When Ir on Si's site in 3C-SiC [F-43m] (3C polytype, charge 0, spin 1/2, about Cs symmetry, nucleus: C with 3 Si at 1.87 to 1.91 Å and 1 Ir at 2.00 Å, 2.0 Å from the atom with the most spin) is calculated with HSE06 (remark: probably depends on the cell's size), the smallest-magnitude principal component of the carbon-13 HFC tensor is -4.87 MHz, the A(¹³C) principal value (second largest in magnitude) is -4.93 MHz, the largest-magnitude principal value of the ¹³C hyperfine tensor is 12.7 MHz and the core-polarization contribution to the ¹³C isotropic hyperfine coupling constant is -5.35 MHz. We ran HSE06 on W on C's site in C [Fd-3m] (charge -1, spin 1/2, about D2d symmetry, nucleus: C with 3 C at 1.50 Å and 1 W at 1.86 Å, 1.86 Å from the atom with the most spin, mean of 4 alike) and found that its smallest-magnitude principal component of the carbon-13 HFC tensor is -13.3 MHz, its A(¹³C) principal value (second largest in magnitude) is -14.8 MHz, its largest-magnitude principal value of the ¹³C hyperfine tensor is -15.2 MHz and its core-polarization contribution to the ¹³C isotropic hyperfine coupling constant is 2.65 MHz.